LAK on r2SCAN geometries predicts that an O atom (bonded to 2 Ga and 1 Zn at 1.81 to 1.99 Å) in InGaZnO₄ (amorphous, low density, 4.75 g/cm³) (pristine, quenched model 6) (remark: such values missed their lab check; a learned potential made the glass) has a ¹⁷O QCC (C_Q) of 4.49 MHz.